Computed values

GeO2 (Pnma, #62) | G₀W₀@r2SCAN (with r2SCAN's spin-orbit coupling added) | calculated spin-orbit-corrected G0W0 minimum direct gap: 5.24 eV | calculated difference between the direct and fundamental band gaps (G0W0+SOC): 0.00 eV
Ga3Li3As4O12 (I-43d, #220) | G₀W₀@r2SCAN (with r2SCAN's spin-orbit coupling added) | calculated spin-orbit-corrected G0W0 minimum direct gap: 6.89 eV | calculated difference between the direct and fundamental band gaps (G0W0+SOC): 0.03 eV
ZnCdTe2 (P-4m2, #115) | G₀W₀@r2SCAN (with r2SCAN's spin-orbit coupling added) | calculated spin-orbit-corrected G0W0 minimum direct gap: 1.80 eV | calculated difference between the direct and fundamental band gaps (G0W0+SOC): 0.00 eV
NbTeSI2 (P-1) | G₀W₀@r2SCAN (with r2SCAN's spin-orbit coupling added) | calculated spin-orbit-corrected G0W0 minimum direct gap: 2.01 eV | calculated difference between the direct and fundamental band gaps (G0W0+SOC): 0.20 eV
Ga7As3O18 (P21/c, #14) | G₀W₀@r2SCAN (with r2SCAN's spin-orbit coupling added) | calculated spin-orbit-corrected G0W0 minimum direct gap: 4.60 eV | calculated difference between the direct and fundamental band gaps (G0W0+SOC): 0.08 eV
Hg2CdS3 (Cc) | G₀W₀@r2SCAN (with r2SCAN's spin-orbit coupling added) | calculated spin-orbit-corrected G0W0 minimum direct gap: 0.80 eV | calculated difference between the direct and fundamental band gaps (G0W0+SOC): 0.00 eV
SnNa2Cs2Si11As10P2 (Pm, #6) | G₀W₀@r2SCAN (with r2SCAN's spin-orbit coupling added) | calculated spin-orbit-corrected G0W0 minimum direct gap: 2.32 eV | calculated difference between the direct and fundamental band gaps (G0W0+SOC): 0.00 eV
Cs4ZnSe3 (P-1) | G₀W₀@r2SCAN (with r2SCAN's spin-orbit coupling added) | calculated spin-orbit-corrected G0W0 minimum direct gap: 3.57 eV | calculated difference between the direct and fundamental band gaps (G0W0+SOC): 0.00 eV
CdK2O2 (Pbcn, #60) | G₀W₀@r2SCAN (with r2SCAN's spin-orbit coupling added) | calculated spin-orbit-corrected G0W0 minimum direct gap: 3.30 eV | calculated difference between the direct and fundamental band gaps (G0W0+SOC): 0.05 eV
IrSiAsP (P21/c, #14) | G₀W₀@r2SCAN (with r2SCAN's spin-orbit coupling added) | calculated spin-orbit-corrected G0W0 minimum direct gap: 1.58 eV | calculated difference between the direct and fundamental band gaps (G0W0+SOC): 0.12 eV
TlAsO4 (Cmcm, #63) | G₀W₀@r2SCAN (with r2SCAN's spin-orbit coupling added) | calculated spin-orbit-corrected G0W0 minimum direct gap: 2.83 eV | calculated difference between the direct and fundamental band gaps (G0W0+SOC): 0.41 eV
Zr3TeO8 (P-1, #2) | G₀W₀@r2SCAN (with r2SCAN's spin-orbit coupling added) | calculated spin-orbit-corrected G0W0 minimum direct gap: 4.67 eV | calculated difference between the direct and fundamental band gaps (G0W0+SOC): 0.09 eV
BiGa4In12P15 (P-4m2, #115) | G₀W₀@r2SCAN (with r2SCAN's spin-orbit coupling added) | calculated spin-orbit-corrected G0W0 minimum direct gap: 1.06 eV | calculated difference between the direct and fundamental band gaps (G0W0+SOC): 0.00 eV
Sc2O2Te (P21/m, #11) | G₀W₀@r2SCAN (with r2SCAN's spin-orbit coupling added) | calculated spin-orbit-corrected G0W0 minimum direct gap: 3.01 eV | calculated difference between the direct and fundamental band gaps (G0W0+SOC): 0.67 eV
SnTl2As2O6 (P-3m1, #164) | G₀W₀@r2SCAN (with r2SCAN's spin-orbit coupling added) | calculated spin-orbit-corrected G0W0 minimum direct gap: 4.04 eV | calculated difference between the direct and fundamental band gaps (G0W0+SOC): 0.03 eV
Bi2Ge2O7 (Fd-3m, #227) | G₀W₀@r2SCAN (with r2SCAN's spin-orbit coupling added) | calculated spin-orbit-corrected G0W0 minimum direct gap: 4.13 eV | calculated difference between the direct and fundamental band gaps (G0W0+SOC): 0.17 eV
Ga2Ge2AsTe (P-3m1) | G₀W₀@r2SCAN (with r2SCAN's spin-orbit coupling added) | calculated spin-orbit-corrected G0W0 minimum direct gap: 0.71 eV | calculated difference between the direct and fundamental band gaps (G0W0+SOC): 0.03 eV
Be2GeSiN4 (Pc, #7) | G₀W₀@r2SCAN (with r2SCAN's spin-orbit coupling added) | calculated spin-orbit-corrected G0W0 minimum direct gap: 6.72 eV | calculated difference between the direct and fundamental band gaps (G0W0+SOC): 0.00 eV
Al2HgSiAs4 (I-42m, #121) | G₀W₀@r2SCAN (with r2SCAN's spin-orbit coupling added) | calculated spin-orbit-corrected G0W0 minimum direct gap: 1.94 eV | calculated difference between the direct and fundamental band gaps (G0W0+SOC): 0.00 eV
A-type Y2O3 (P-3m1) | G₀W₀@r2SCAN (with r2SCAN's spin-orbit coupling added) | calculated spin-orbit-corrected G0W0 minimum direct gap: 6.51 eV | calculated difference between the direct and fundamental band gaps (G0W0+SOC): 0.18 eV
PbVO3Cl (Pnma) | G₀W₀@r2SCAN (with r2SCAN's spin-orbit coupling added) | calculated spin-orbit-corrected G0W0 minimum direct gap: 3.94 eV | calculated difference between the direct and fundamental band gaps (G0W0+SOC): 0.22 eV
SnAl2MgSb4 (I-4, #82) | G₀W₀@r2SCAN (with r2SCAN's spin-orbit coupling added) | calculated spin-orbit-corrected G0W0 minimum direct gap: 0.93 eV | calculated difference between the direct and fundamental band gaps (G0W0+SOC): 0.09 eV
SnAs2O6 (P-31m, #162) | G₀W₀@r2SCAN (with r2SCAN's spin-orbit coupling added) | calculated spin-orbit-corrected G0W0 minimum direct gap: 3.94 eV | calculated difference between the direct and fundamental band gaps (G0W0+SOC): 0.36 eV
SnO2 (P21/c) | G₀W₀@r2SCAN (with r2SCAN's spin-orbit coupling added) | calculated spin-orbit-corrected G0W0 minimum direct gap: 3.61 eV | calculated difference between the direct and fundamental band gaps (G0W0+SOC): 0.00 eV